We ran MACE-MPA-0 (machine-learned potential) on the (10-10) surface of TiCoSi (space group P-62m) (20.6 Å film) and found that its surface energy σ is 2.71 J m⁻².

When a freestanding sheet of ordered W0.5Mo0.5S2 (space group Pmma) (2 layers thick) is calculated with hybrid DFT (HSE06), the ionisation energy is 5.78 eV.